CaTaO2N (space group P21/c) by HSE => calculated bandgap 2.4 eV [experiment: CaTaO2N (Pnma): optical gap 2.4 eV (powder, diffuse reflectance onset)]
VCo15Ni4 (space group P4/mmm) by r²SCAN => mean Bader atomic volume of vanadium 9.3 Å3, mean Bader atomic volume of cobalt 10.8 Å3, mean Bader atomic volume of nickel 10.9 Å3
La2Ag2Au (space group Amm2) by r²SCAN => formation enthalpy -0.5 eV per atom
LiBa3PtO6 (space group R-3c) by r²SCAN => V/N 16 Å3/atom
Ba2Pd6SnSb (space group C2/m) by r²SCAN => mean Bader atomic volume of barium 27.5 Å3, mean Bader atomic volume of palladium 22.8 Å3, mean Bader atomic volume of tin 22.9 Å3, mean Bader atomic volume of antimony 25.7 Å3
HfTiZnC (space group R3m) by r²SCAN => N_5d(E_F) of Hf in states/(eV·Hf atom) 0.60, N_3d(E_F) of Ti in states/(eV·Ti atom) 0.77, N_3d(E_F) of Zn in states/(eV·Zn atom) 0.008, N_2p(E_F) of C in states/(eV·C atom) 0.12
NaCaScBr6 (space group P-31c) by r2SCAN+rVV10 => mean Bader atomic volume of sodium 9.9 Å3, mean Bader atomic volume of calcium 13.6 Å3, mean Bader atomic volume of scandium 10.3 Å3, mean Bader atomic volume of bromine 39.5 Å3
HfNbN2 (space group Pbcm) by r²SCAN => electronic density of states at the Fermi level N(E_F) 0.29 per eV per atom